Simulation summary

When Na3Ti2VO6 in P-1 is calculated with hybrid DFT (HSE06), the sizes of the largest moments within atomic spheres (V) is 2.09 μB and the sizes of the largest moments within atomic spheres (Ti) is 0.65 μB.
We ran hybrid DFT (HSE06) on CsRb2OsO4 in I-4m2 and found that its sizes of the largest moments within atomic spheres (Os) is 0.34 μB and its sizes of the largest moments within atomic spheres (O) is 0.22 μB.
We ran hybrid DFT (HSE06) on V4OF11 in P-1 and found that its sizes of the largest moments within atomic spheres (V) is 1.54 μB and its sizes of the largest moments within atomic spheres (O) is 0.16 μB.
We ran hybrid DFT (HSE06) on Ta3Mo(PO4)6 in R3 and found that its sizes of the largest moments within atomic spheres (Mo) is 1.75 μB.